MgO(100) slab with 5.7 HBr per nm² adsorbed on its originally bare surface, 1.41 nm² cell / r2SCAN+rVV10 (remark: a rebuilt layer, which a real surface needn't reach; from a provisional projection) / arithmetic mean of the Br-Mg ICOHP over added Br atoms bonded to 2 Mg: -1.42 eV / average covalent bond order ICOBI between Br and Mg for newly added Br bonded to 2 Mg: 0.21